LiAuO in #70 by MACE-MPA-0 (machine-learned potential) -> volume 13.2 Å³ per atom
ordered Ga0.2Al0.8Sb in #44, biaxially strained by -0.75% in the (010) plane by DFT (PBEsol) -> theoretical smallest direct gap 1.083 eV [lab value: Ga0.2Al0.8Sb (alloy, F-43m): band gap 1.49 eV (300 K, cast ingot, p-type 8.6e17 to 2.8e18 cm-3, optical)]
ordered In0.25Ga0.25Al0.5Sb in #6, uniaxial ε_[001] = -1.5%, ε⊥ = 0 by DFT (PBEsol) -> mean distance to the nearest neighbour 2.662 Å, shortest distance from Al to its first shell of neighbours 2.648 Å, longest distance from Al to its first shell of neighbours 2.690 Å
TaSb2VO10 in #38, biaxially strained by +2.25% in the (010) plane, cell otherwise fixed by DFT (PBEsol) (remark: doubtful: the differences between the cells may be largely numerical noise or rounding) -> mean electron effective mass 0.47 electron masses